Simulation summary

At the PBE0-D3(BJ)//ωB97X-D3(BJ) level, dissociative ionization of gaseous C₂F₃Br into CFBrCF + F⁺ + 2 e⁻ by electron impact (parent molecule: bromotrifluoroethylene) shows a thermochemical threshold at 0 K of 22.74 eV. According to PBE0-D3(BJ)//ωB97X-D3(BJ), the formation of the InH⁺/I⁻ ion pair in electron collisions with free InHI molecules (remark: not checked against measurements) has a thermochemical threshold at 0 K of 6.69 eV. At the r2SCAN-D4//ωB97X-D3(BJ) level, the gas-phase dissociative electron attachment e⁻ + WCl5(NHMe) → WCl4(NHMe) + Cl⁻ (remark: not checked against measurements) shows a thermochemical threshold at 0 K of -1.25 eV. According to B2GP-PLYP-D3(BJ)//ωB97X-D3(BJ), the gas-phase dissociative ionization e⁻ + SnCl3(OiPr) → SnCl3⁺ + OiPr + 2 e⁻ (remark: not checked against measurements) has a thermochemical threshold at 0 K of 11.90 eV. According to r2SCAN-D4//ωB97X-D3(BJ), the gas-phase ion-pair formation e⁻ + iPrCpH → iPrCp⁺ (rearranged) + H⁻ + e⁻ (parent molecule: 1-isopropylcyclopentadiene) (remark: not checked against measurements) has a thermochemical threshold at 0 K of 9.57 eV. According to ωB97M-V//ωB97X-D3(BJ), dissociative ionization of gaseous HfH₂Cl₂ into HfH₂Cl + Cl⁺ + 2 e⁻ by electron impact (remark: not checked against measurements) has a thermochemical threshold at 0 K of 18.52 eV. At the r2SCAN-D4//ωB97X-D3(BJ) level, electron-impact cracking of Ru(CO)₃ gas to Ru(CO)₂⁺ + CO + 2e⁻ (remark: not checked against measurements) shows a thermochemical threshold at 0 K of 9.51 eV. At the B2GP-PLYP-D3(BJ)//ωB97X-D3(BJ) level, the gas-phase dissociative electron attachment e⁻ + SiMe2Ph → SiMe2 + Ph⁻ (remark: not checked against measurements) shows a thermochemical threshold at 0 K of 2.22 eV. At the B2GP-PLYP-D3(BJ)//ωB97X-D3(BJ) level, the gas-phase ion-pair formation e⁻ + ZrH2Cl2 → ZrHCl2⁺ + H⁻ + e⁻ (remark: not checked against measurements) shows a thermochemical threshold at 0 K of 10.04 eV. At the CCSD(T)//ωB97X-D3(BJ) level, the gas-phase dissociative electron attachment e⁻ + GeHF → GeH⁻ + F (remark: not checked against measurements) shows a thermochemical threshold at 0 K of 4.12 eV. At the ωB97M-V//ωB97X-D3(BJ) level, the gas-phase ion-pair formation e⁻ + RuMe2 → RuMe⁺ + CH3⁻ + e⁻ (remark: not checked against measurements; a ground state's spin is unsure) shows a thermochemical threshold at 0 K of 9.76 eV. At the ωB97M-V//ωB97X-D3(BJ) level, dissociative ionization of gaseous SeBr₃ into SeBr₂ + Br⁺ + 2 e⁻ by electron impact (remark: not checked against measurements) shows a thermochemical threshold at 0 K of 12.25 eV.